reaction Ru(acac)(CO)* → Ru(CO)* + acac* on Al/Ru-terminated RuAl(110), acac: acetylacetonate / rev-vdW-DF2 (remark: the saddle has no imaginary mode on a rigid slab) / Ru-O distance in the transition state (breaking bond) 2.82 Å / net Bader charge on the adsorbate in the transition state -2.07 e / zero-point correction to the forward barrier -0.01 eV